Calculated properties

When TiZnInGa in Pmmm is calculated with r2SCAN, the absorption of a small sphere in water (400 to 700 nm) is 11 μm²/μm³ and the absorption of a small sphere in water (700 to 1350 nm) is 4.8 μm²/μm³. When Ca6Mg3Zn in P21/m is calculated with r2SCAN, the nearest neighbours (Ca–Zn) is 3.07 Å, the nearest neighbours (Mg–Mg) is 3.24 Å and the nearest neighbours (Ca–Mg) is 3.29 Å. We ran r2SCAN on FrTbO2 in P63/mmc and found that its electron mass (in the ab plane) is 0.35 m_e and its electron mass (along c) is 0.75 m_e. When Cr2GaN in P63/mmc is calculated with r2SCAN, the unscreened plasma energy of free electrons is 2.01 eV, the lowest plasmon is 13.58 eV, the sunlight absorbed by an opaque piece is 49 %, the daylight through a 10 nm film is 25 % and the mean interband ε2 from 800 to 2500 nm is 24. We ran r2SCAN on NiIn2 in Fddd and found that its plasma frequency is 5.00 eV, its rms Fermi velocity is 7.09 ×10⁵ m/s, its resistivity times mean free path is 15.4 ×10⁻¹⁶ Ω m², its lowest plasma frequency is 4.49 eV, its highest plasma frequency is 5.64 eV and its resistivity times mean free path along best axis is 13.2 ×10⁻¹⁶ Ω m². We ran HSE06 on K3Pb2PaS6 in C2/m and found that its computed least direct gap is 2.76 eV, its computed band gap with spin-orbit coupling is 2.56 eV and its computed least direct gap with spin-orbit coupling is 2.64 eV. We ran r2SCAN shifted to the HSE06 gap on Rb2Be(SO4)2·2H2O in P21/c and found that its onset of direct absorption at 1 per μm is 8.46 eV, its computed onset above band gap is 1.46 eV, its onset of direct absorption at 10 per μm is 9.36 eV, its direct absorption at 589 nm is 0.00 per μm and its efficiency of an ideal solar cell 0.5 μm thick by direct absorption is 0.0 %. When ZrGa2 in Imma is calculated with r2SCAN, the resistivity times mean free path along worst axis is 44.3 ×10⁻¹⁶ Ω m². When Zr2MnRu in P4/mmm is calculated with r2SCAN, the field gradient Vzz (Zr) is -5.08 ×10²¹ V/m², the field gradient's asymmetry (Zr) is 0.39, the quadrupole coupling size (Zr) is 21.6 MHz, the highest NQR line (Zr) is 6.30 MHz, the field gradient Vzz (Mn) is -0.65 ×10²¹ V/m² and the field gradient's asymmetry (Mn) is 0.00. When V2IrSi in Immm is calculated with r2SCAN, the mean Bader basin volume (V) is 10.0 Å³, the mean Bader basin volume (Ir) is 19.4 Å³ and the mean Bader basin volume (Si) is 11.9 Å³. When La4MgAg in P4/mmm is calculated with r2SCAN, the resistivity times mean free path along worst axis is 27.9 ×10⁻¹⁶ Ω m² and the spin polarisation of current is 7 %. When C13H8F2N4S in C2/c is calculated with r2SCAN+rVV10 shifted to the HSE06 gap, the computed onset above band gap is 0.02 eV, the onset of direct absorption at 10 per μm is 2.67 eV, the direct absorption at 589 nm is 0.00 per μm and the efficiency of an ideal solar cell 0.5 μm thick by direct absorption is 13.0 %. When Ni3Co3S8 in R-3m is calculated with r2SCAN, the interband ε2 (0.5 eV) is 44, the interband ε2 (0.75 eV) is 20, the interband ε2 (1 eV) is 17, the interband ε2 (1.25 eV) is 19, the interband ε2 (1.5 eV) is 17 and the interband ε2 (2 eV) is 20. When La8Pd4O21 in P63cm is calculated with r2SCAN, the net magnetic moment is 0.06 μB/atom. We ran r2SCAN on Pd3InBi2 in Cmcm and found that its electrons per atom (filled shells, Pd 4d) is 9.3, its band centre from the Fermi level (filled shells, Pd 4d) is -3.20 eV, its electrons per atom (filled shells, In 5s) is 1.3, its band centre from the Fermi level (filled shells, In 5s) is -5.62 eV, its electrons per atom (filled shells, In 5p) is 1.8 and its band centre from the Fermi level (filled shells, In 5p) is -3.03 eV. When V2WS6 in C2/m is calculated with r2SCAN+rVV10, the states at the Fermi level is 0.23 per eV per atom. We ran r2SCAN on CaLaIr4Ga4 in P4/mmm and found that its colour CIELAB (L*) is 75, its colour CIELAB (a*) is 1, its colour CIELAB (b*) is 1 and its colour CIELAB (C*) is 1. When LiTcO2F4 in P-421m is calculated with r2SCAN+rVV10, the electron density of states mass is 21 m_e, the effective density of conduction states at 300 K is 2.4e+21 per cm³, the distance to the next conduction band is 0.00 eV, the hole mass is 41 m_e, the hole density of states mass is 35 m_e and the effective density of valence states at 300 K is 5.1e+21 per cm³. We ran HSE06 on Ba3CeV2O9 in C2 and found that its computed band gap is 2.74 eV. We ran r2SCAN+U+rVV10 on FrVBr3 in P63/mmc and found that its bulk modulus is 19 GPa. We ran r2SCAN on CaNiGeN in P4/nmm and found that its interband ε2 (0.5 eV) is 0.83, its interband ε2 (0.75 eV) is 5.0, its interband ε2 (1 eV) is 9.6, its interband ε2 (1.25 eV) is 8.8, its interband ε2 (1.5 eV) is 7.1 and its interband ε2 (2 eV) is 7.6. We ran r2SCAN on ZrAl2B6 in P6/mmm and found that its bulk modulus is 209 GPa. We ran HSE06 on Tl3Tb2BiSe6 in C2/m (remark: 4f levels left out) and found that its computed band gap is 1.14 eV. We ran r2SCAN on Ca3ScAg4 in P4/mmm and found that its shear modulus is 19.1 GPa, its Young's modulus is 50.7 GPa, its Poisson ratio is 0.32, its density is 5.25 g/cm³, its hydrostatic bulk modulus is 48.1 GPa and its universal anisotropy index is 0.19.